Calculated properties

| crystal | symmetry | system | method | remark | surface energy γ [J/m²] |
|---|---|---|---|---|---|
| tetragonal YZrZn2 | P4/mmm, tetragonal | (110)-oriented surface, 7.2 Å film | r2SCAN+SOC | - | 1.4 |
| hexagonal KZnSb | P-6m2, hexagonal | (11-20)-oriented surface, 9.0 Å film | r2SCAN+SOC | - | 0.5 |
| monoclinic Y2Fe2CSn2 | C2/m, monoclinic | (010)-oriented surface, 8.1 Å film | DFT-HSE06 | doubtful: it includes the strain energy of another functional's geometry | 0.7 |
| hexagonal LaIrZn | P-6m2, hexagonal | (11-20)-oriented surface, 6.5 Å film | DFT-r2SCAN | - | 1.2 |
| tetragonal Ti5WRu4 | P4/mmm, tetragonal | (101)-oriented surface, 9.0 Å film | PET-OMAD-S (machine-learned potential) | - | 3.0 |
| orthorhombic BaMg5Pt2 | Immm, orthorhombic | (010)-oriented surface, 12.2 Å film | HSE12s | doubtful: it includes the strain energy of another functional's geometry | 0.7 |
| orthorhombic ScAu3 | Pmmn, orthorhombic | (100)-oriented surface, 7.2 Å film | WC | - | 1.4 |
| Mg5MnPt6 | Immm | (001) surface, 12.4 Å film | DFT-HSE06 | doubtful: it includes the strain energy of another functional's geometry | 1.6 |
| rhombohedral FrLuS2 | R-3m, rhombohedral | (11-20)-oriented surface, 4.0 Å film | sX-LDA | doubtful: it includes the strain energy of another functional's geometry | 0.5 |
| Zr5S2 | C2/c | (001) surface, 6.4 Å film | MACE-MPA-0 (machine-learned potential) | - | 1.3 |
| La5As4Bi | I4/mmm | (110) surface, 12.4 Å film | PET-OMat-S (machine-learned potential) | - | 0.5 |
| trigonal RbLiPbCl6 | P312, trigonal | (11-20)-oriented surface, 13.2 Å film | PET-MAD-S 1.6 (machine-learned potential) | - | 0.3 |